{"formula": "hcp Sn", "sg": "P63/mmc, no. 194", "case": "(10-11) surface plane, film 10.2 angstroms in thickness", "xc": "DFT (r2SCAN)", "remark": "doubtful: it includes the strain energy of another functional's geometry", "specific surface energy [J/m²]": 0.31, "experiment": "Sn (phase not stated): mean surface energy = 0.68 J/m² (at melting point)"}